First-principles data

Compound & Symmetry & System & Theory & Remark & Result \\
\hline
NbW5Mo2 & P4/mmm & - & optB88-vdW & doubtful: it includes the strain energy of another functional's geometry & relative energy E_rel (reference: I4/mmm ordering) 0.173 meV per atom \\
GaCu2Ag & P4/mmm & on the lattice of AuCu2Ag & PET-OMat-S (machine-learned potential) & - & elastic modulus C44 51.39 GPa; Poisson's ratio (Voigt–Reuss–Hill average) 0.375; polycrystalline longitudinal sound velocity 3.712 km/s; polycrystalline shear wave velocity 1.662 km/s; Debye temperature (elastic) 227.2 K \\
Y6WSe12 & R-3 & - & B3PW91 & - & computed minimum direct band gap 1.272 eV \\
LaKSeTe & R3m & - & PET-OMat-S (machine-learned potential) & - & VRH shear modulus G 16.42 GPa; E_VRH 41.11 GPa; elastic modulus C11 55.88 GPa; elastic modulus C12 16.70 GPa; elastic modulus C13 16.62 GPa; elastic modulus C33 39.66 GPa \\
CaScMn2Ge2 & P-3m1 & - & PBEsol & - & total magnetic moment per atom 1.04 μ_B/atom \\
Na2MnSnTe4 & P-4 & - & DD-PBE0 & - & maximum spin magnetic moment on a single atom 4.231 μ_B; median optical transition energy 3.670 eV \\
HfZr2Pt2NiAl3 & Imm2 & - & PBEsol & doubtful: the cells may differ in a second way, such as a distortion that only some of them made, so their differences needn't come from the stated change & relative energy E_rel (reference: Amm2 ordering) -7.859 meV per atom \\
Sn2Si4C3Ge3 & Pmm2 & biaxial ε_∥ = +2%, (010) plane & r²SCAN & - & a-axis lattice constant 3.724 angstrom; unit cell dimension b 10.97 angstrom; c-axis length 5.219 angstrom; crystallographic density D_x 4.703 g/cm³; mean NN distance 2.130 angstrom; shortest Sn nearest-neighbour distance 2.258 angstrom \\
NiGeSe2 & P4/nmm & - & r²SCAN+rVV10 & - & volume per atom 21.1 Å3/atom \\
Ta3CrW2C3 & P3m1 & - & MACE-MPA-0 (machine-learned potential) & without LO-TO splitting & maximum zone-center phonon frequency (no LO-TO splitting) 601 cm-1 \\
Ba2CoOsO6 & I4/mmm & at the lattice parameters of Sr2CoOsO6 & BEEF-vdW & - & density of states N(E) averaged over approximately E_F ± 0.2 eV 0.835 states/eV per atom; spin polarization near the Fermi level 26.53 %; maximum spin magnetic moment on a single atom 2.577 μ_B \\
CaBiS2Br & C2/m & - & MACE-MPA-0 (machine-learned potential) & - & VRH shear modulus G 16.13 GPa; E_VRH 40.85 GPa; Poisson's ratio (Voigt–Reuss–Hill average) 0.266; polycrystalline longitudinal sound velocity 3.308 km/s; polycrystalline shear wave velocity 1.867 km/s; Debye temperature (elastic) 203.1 K \\